Simulation summary

InGaZnO₄ (amorphous, bare surface), O atom (bonded to C and Si; O-C 1.42 Å, O-Si 1.64 Å) of intact adsorbed Si(OEt)4, coverage 0.86 per nm² by HSE06 ΔSCF on r2SCAN+rVV10 geometries (remark: not checked against measurements; one small patch, and a learned potential made the glass; at best metastable, as a reacted form is lower) -> ΔEB(O 1s) relative to O bound to C and Si in gaseous Si(OC₂H₅)₄ 0.08 eV
SiO₂(101) (α-cristobalite, single SiOH: 4.9 nm⁻²), O atom (in C3H8AlO2; bonded to H and Al) of the adsorbed product of the step O-AlMe(OiPr)* + H2O → O-Al(OH)(OiPr)* + CH4 (earlier: AlMe2(OiPr) monomer binds at O-H and loses Me as CH4), coverage 0.61 per nm² by PBEsol ΔSCF on r2SCAN+rVV10 geometries (remark: not checked against measurements; the product may have lower forms) -> XPS chemical shift of O 1s vs. O bonded to 2 H in H₂O(g) -2.60 eV